DFT results

Calculations on the reaction SiCl* + H* → HCl* + Si* on Si-terminated tetragonal MoSi2(112) precovered with 7.3 Si per nm² (1.24 nm² cell) with harmonic transition-state theory on r2SCAN+rVV10//rev-vdW-DF2 (remark: the same calculation in rev-vdW-DF2 missed its lab check on clean surfaces' barriers; the surface itself rearranges; the layer rearranges into a lower form than its reference; the barrier may be too high, as the path starts above the reactants' lowest state; the search may have missed a lower arrangement of the layer) yield a log10(kf/s⁻¹) at 200 °C, per site at unit coverages of -9.9, a log10(kf/s⁻¹) at 300 °C, per site at unit coverages of -5.8, a log10(kf/s⁻¹) at 400 °C, per site at unit coverages of -2.9 and a log10 of the reverse rate constant in s⁻¹ at 300 °C, per site at unit coverages of 7.2.